barium cobalt phosphide BaCoP (Cmce, orthorhombic) by r²SCAN -> nearest neighbours (Co–P) 2.17 Å, nearest neighbours (Ba–P) 3.29 Å
Mn$_5$Pt$_6$Cu intermetallic (Immm, orthorhombic) by r²SCAN -> nearest neighbours (Mn–Pt) 2.69 Å, nearest neighbours (Pt–Cu) 2.70 Å
Ag$_4$Au$_3$Sn$_2$ intermetallic (C2/m, monoclinic) by r²SCAN -> nearest neighbours (Ag–Ag) 2.91 Å, nearest neighbours (Ag–Au) 2.92 Å, nearest neighbours (Au–Sn) 2.92 Å
Fe$_2$AsS$_3$ (Pm, monoclinic) by r²SCAN -> nearest neighbours (Fe–S) 2.22 Å, nearest neighbours (As–S) 2.27 Å
Sr$_5$Ni$_2$Zn$_5$ intermetallic (C2/m, monoclinic) by r²SCAN -> nearest neighbours (Ni–Zn) 2.42 Å, nearest neighbours (Zn–Zn) 3.08 Å, nearest neighbours (Sr–Ni) 3.15 Å, nearest neighbours (Sr–Zn) 3.20 Å
cerium yttrium nitride CeY$_4$N$_5$ (I4/m, tetragonal) by r²SCAN -> nearest neighbours (Y–N) 2.44 Å, nearest neighbours (Ce–N) 2.46 Å
strontium copper silicide SrCu$_4$Si (Cmmm, orthorhombic) by r²SCAN -> nearest neighbours (Cu–Si) 2.42 Å, nearest neighbours (Cu–Cu) 2.56 Å, nearest neighbours (Sr–Cu) 3.00 Å
Na2AgCdBr6 (P1) by r2SCAN+rVV10 -> nearest neighbours (Ag–Br) 2.62 Å, nearest neighbours (Cd–Br) 2.62 Å, nearest neighbours (Na–Br) 2.83 Å
potassium zinc chromium telluride KZnCrTe$_3$ (P2$_1$/m, monoclinic) by r2SCAN+rVV10 -> nearest neighbours (Zn–Te) 2.58 Å, nearest neighbours (Cr–Te) 2.72 Å, nearest neighbours (K–Te) 3.49 Å
Sc$_5$Si$_2$Te (I4/mcm, tetragonal) by r²SCAN -> nearest neighbours (Si–Si) 2.66 Å, nearest neighbours (Sc–Si) 2.75 Å, nearest neighbours (Sc–Te) 3.02 Å
barium palladium gold germanide Ba$_2$PdAu$_3$Ge$_4$ (P$\bar{4}$m2, tetragonal) by r²SCAN -> nearest neighbours (Au–Ge) 2.61 Å, nearest neighbours (Pd–Ge) 2.61 Å, nearest neighbours (Ba–Pd) 3.49 Å
sodium manganese iridium sulfide Na$_2$MnIr$_2$S$_6$ (C2/m, monoclinic) by r²SCAN -> nearest neighbours (Ir–S) 2.38 Å, nearest neighbours (Mn–S) 2.38 Å, nearest neighbours (Na–S) 2.86 Å